Simulation summary

According to WC, NbCd₂Ag (P4/mmm, No. 123) has a D(E) averaged from about 0.2 eV below to about 0.2 eV above E_F of 0.575 states/eV per atom and a mean Fermi velocity ⟨v_F⟩ of 5.172 10⁵ m/s.
According to r2SCAN, beta1-Cu₃Al (uniaxial strain ε = -1.5% along [111]) has a D(E) averaged from about 0.2 eV below to about 0.2 eV above E_F of 0.254 states/eV per atom, a mean Fermi velocity ⟨v_F⟩ of 12.21 10⁵ m/s, a total energy per atom referenced to zero strain of 2.576 meV/atom and a σ (uniaxial, tension positive) of -4.737 GPa.
At the HISS level, Co₂Al₂Si (P-3m1, No. 164) (uniaxial strain ε = +1% along [0001]) shows a D(E) averaged from about 0.2 eV below to about 0.2 eV above E_F of 0.384 states/eV per atom, a total energy per atom referenced to zero strain of 0.880 meV/atom and a σ (uniaxial, tension positive) of 2.581 GPa.
At the PBEsol level, BaRhCoP₂ (I-4m2, No. 119) (using the BaRhCoAs₂ cell parameters) shows a D(E) averaged from about 0.2 eV below to about 0.2 eV above E_F of 0.763 states/eV per atom, a spin polarisation near the Fermi level of 22.63 % and a max. atomic spin moment m_s of 0.490 Bohr magnetons.
At the r2SCAN level, GeSiC (P-3m1) shows a D(E) averaged from about 0.2 eV below to about 0.2 eV above E_F of 0.085 states/eV per atom.
According to MS2, PtCd₅ (P-62m, No. 189) has a D(E) averaged from about 0.2 eV below to about 0.2 eV above E_F of 0.290 states/eV per atom.
At the WC level, AuCa (Cmcm, No. 63) shows a D(E) averaged from about 0.2 eV below to about 0.2 eV above E_F of 0.544 states/eV per atom.
According to PBEsol, Ta3B4 (Immm) has a D(E) averaged from about 0.2 eV below to about 0.2 eV above E_F of 0.265 states/eV per atom.
At the HSE06 level, LaIrSn3 (I4mm) shows a D(E) averaged from about 0.2 eV below to about 0.2 eV above E_F of 0.259 states/eV per atom, a Hill-averaged shear modulus G_H of 31.20 GPa, an E_VRH of 83.78 GPa, an elastic modulus C11 of 153.4 GPa, an elastic modulus C12 of 46.53 GPa and an elastic modulus C13 of 63.91 GPa.
At the HSE06 level, V₃Nb (P4/mmm, No. 123) shows a D(E) averaged from about 0.2 eV below to about 0.2 eV above E_F of 1.364 states/eV per atom and a mean Fermi velocity ⟨v_F⟩ of 4.448 10⁵ m/s.
According to vdW-DF-cx, Ag4BC (P4/mmm) has a D(E) averaged from about 0.2 eV below to about 0.2 eV above E_F of 0.479 states/eV per atom.
At the rev-vdW-DF2 level, Hf₂SnSb₃ (P-4m2, No. 115) shows a D(E) averaged from about 0.2 eV below to about 0.2 eV above E_F of 0.368 states/eV per atom.
According to LDA, TaCo₂As₂ (P-3m1, No. 164) has a D(E) averaged from about 0.2 eV below to about 0.2 eV above E_F of 0.652 states/eV per atom.
According to MGGAC, TiMoC2 (R3m) has a D(E) averaged from about 0.2 eV below to about 0.2 eV above E_F of 0.047 states/eV per atom.
At the HSE06 level, Nb₃Pd (Cmmm, No. 65) shows a D(E) averaged from about 0.2 eV below to about 0.2 eV above E_F of 0.657 states/eV per atom and a mean Fermi velocity ⟨v_F⟩ of 5.166 10⁵ m/s.
According to r2SCAN, TiNi₂Si₂ (P4/mbm, No. 127) (using the MoNi₂Si₂ cell parameters) has a D(E) averaged from about 0.2 eV below to about 0.2 eV above E_F of 0.540 states/eV per atom and a spin polarisation near the Fermi level of -1.45 %.
According to TM, Sc₂S (P4/nmm, No. 129) has a D(E) averaged from about 0.2 eV below to about 0.2 eV above E_F of 0.755 states/eV per atom.
According to WC, TiW (Cmm2, No. 35) has a D(E) averaged from about 0.2 eV below to about 0.2 eV above E_F of 1.358 states/eV per atom.
At the HSE06 level, PdZr₂ (I4/mcm, No. 140) shows a D(E) averaged from about 0.2 eV below to about 0.2 eV above E_F of 0.782 states/eV per atom, an elastic modulus C11 of 156.1 GPa, an elastic modulus C12 of 158.6 GPa, an elastic modulus C13 of 83.46 GPa, an elastic modulus C33 of 209.8 GPa and an elastic modulus C44 of 5.44 GPa.
According to SCAN, ScPtNi₂ (P4/mmm, No. 123) (at a pressure of 10 GPa) has a D(E) averaged from about 0.2 eV below to about 0.2 eV above E_F of 0.525 states/eV per atom, a mean Fermi velocity ⟨v_F⟩ of 3.197 10⁵ m/s, a spin polarisation near the Fermi level of -66.96 % and a max. atomic spin moment m_s of 0.408 Bohr magnetons.
According to LDA, AlP (I4/m) (at 1 GPa) has a D(E) averaged from about 0.2 eV below to about 0.2 eV above E_F of 0.339 states/eV per atom.
According to vdW-DF3-opt2, TiNb₂Ru₂N₅ (P3m1, No. 156) has a D(E) averaged from about 0.2 eV below to about 0.2 eV above E_F of 0.654 states/eV per atom.
According to AM05, MgLa₂YN (P4/mmm, No. 123) has a D(E) averaged from about 0.2 eV below to about 0.2 eV above E_F of 1.144 states/eV per atom.
At the LDA level, Sc₃AlC (P6₃/mmc, No. 194) shows a D(E) averaged from about 0.2 eV below to about 0.2 eV above E_F of 0.295 states/eV per atom.
At the AM05 level, antiperovskite Lu₃AlC shows a D(E) averaged from about 0.2 eV below to about 0.2 eV above E_F of 0.211 states/eV per atom.
According to HISS, HfZr2TiN4 (Cmmm) has a D(E) averaged from about 0.2 eV below to about 0.2 eV above E_F of 0.262 states/eV per atom.
According to HSE12s, Ta₂Mo₂CN₃ (Pmm2, No. 25) has a D(E) averaged from about 0.2 eV below to about 0.2 eV above E_F of 0.321 states/eV per atom.
According to PBEsol, Ta₃VRh₄ (I4/mmm, No. 139) has a D(E) averaged from about 0.2 eV below to about 0.2 eV above E_F of 0.867 states/eV per atom.
According to HISS+SOC, ZrGe (Cmcm) has a D(E) averaged from about 0.2 eV below to about 0.2 eV above E_F of 0.283 states/eV per atom and a mean Fermi velocity ⟨v_F⟩ of 4.379 10⁵ m/s.
According to r2SCAN-L, TaPt₂ (Immm, No. 71) (at a pressure of 12 GPa) has a D(E) averaged from about 0.2 eV below to about 0.2 eV above E_F of 0.514 states/eV per atom and a mean Fermi velocity ⟨v_F⟩ of 6.172 10⁵ m/s.
At the HISS level, OsTlOCl₄ (C2/m, No. 12) ((100)-plane biaxial strain: +2%) shows a D(E) averaged from about 0.2 eV below to about 0.2 eV above E_F of 0.276 states/eV per atom.
At the WC level, MgLuNi₂P₂ (P-3m1, No. 164) shows a D(E) averaged from about 0.2 eV below to about 0.2 eV above E_F of 0.406 states/eV per atom.